DFT results

Q: What does PBEsol give for a mercury dopant on a gallium site (HgGa) (6-fold site) in Ru₃Ga₄ [P1̄] (doped at 1 in 20, biaxially strained by -0.5% in the (100) plane)?
A: The DOS within ~0.4 eV of EF is 0.729 states/eV per atom.

Q: What does PBEsol give for Mn substituting for Fe (8-fold site) in Fe5Si3 [P63/mcm] (1 in 20)?
A: The DOS within ~0.4 eV of EF is 0.895 states/eV per atom, the spin polarization near EF is -32.01 %, the total spin moment ms of the cell is 28.85 Bohr magnetons and the largest local spin magnetic moment μ_spin is 1.711 Bohr magnetons.

Q: What does LAK give for a nitrogen dopant on a sulfur site (NS) (4-fold site) in covellite copper(II) sulphide (16.7% N substitution)?
A: The DOS within ~0.4 eV of EF is 0.359 states/eV per atom.

Q: What does LDA give for Sn₂S₃Te [Ima2]?
A: The DOS within ~0.4 eV of EF is 0.223 states/eV per atom.

Task: estimate the r²SCAN result for a neutral chromium vacancy (VCr) in rutile chromium(IV) oxide [P4₂/mnm] (calculated in a cell of 24 atoms).
Answer: DOS within ~0.4 eV of EF 0.332 states/eV per atom, spin polarization near EF 99.92 %, total spin moment ms of the cell 10 Bohr magnetons and largest local spin magnetic moment μ_spin 2.150 Bohr magnetons

Task: estimate the PBE result for the neutral oxygen interstitial (Oᵢ) in RhPb₂ [I4/mcm] (calculated in a cell of 24 atoms).
Answer: DOS within ~0.4 eV of EF 0.545 states/eV per atom

Q: What does r²SCAN give for AgSe [F-43m]?
A: The DOS within ~0.4 eV of EF is 0.779 states/eV per atom.

Q: What does GFN1-xTB (tight binding) give for a neutral selenium-on-sulfur antisite defect (SeS) (next to 1 Nb and 2 W) in a sheet of NbWS₂Se₂ (calculated in a cell of 36 atoms)?
A: The DOS within ~0.4 eV of EF is 0.569 states/eV per atom.

Task: estimate the rSCAN result for a silver dopant on an iridium site (AgIr) in IrRh₂ [P3̄m1] (25% Ag doping, in-plane biaxial strain of -1.6%, (0001) orientation (pseudocubic {111})).
Answer: DOS within ~0.4 eV of EF 1.286 states/eV per atom

Q: What does MS2 give for an indium dopant on a titanium site (InTi) in TiIrO₄ [P4̄2₁m] (sublattice concentration 1/4)?
A: The DOS within ~0.4 eV of EF is 0.355 states/eV per atom.

Task: estimate the PBEsol result for ThB₁₂ (thorium dodecaboride) [Fm3̄m].
Answer: DOS within ~0.4 eV of EF 0.129 states/eV per atom

Q: What does r2SCAN+rVV10 give for Cu₅PdP₂As₂ [Fmm2]?
A: The DOS within ~0.4 eV of EF is 0.504 states/eV per atom.

Task: estimate the r²SCAN result for Tl₄Al₄P₄Sb₃As [P3m1].
Answer: DOS within ~0.4 eV of EF 0.126 states/eV per atom

Task: estimate the GFN1-xTB (tight binding) result for Ge2Si5C [Pmm2].
Answer: DOS within ~0.4 eV of EF 0.094 states/eV per atom

Task: estimate the PBEsol result for MgPd₆Au [P4/mmm].
Answer: DOS within ~0.4 eV of EF 0.884 states/eV per atom

Q: What does r²SCAN give for a gold dopant on a ruthenium site (AuRu) in Ru₂NiAl₃ [Cmmm] (biaxial ε∥ = +0.75% on (001), 25% Au)?
A: The DOS within ~0.4 eV of EF is 0.327 states/eV per atom.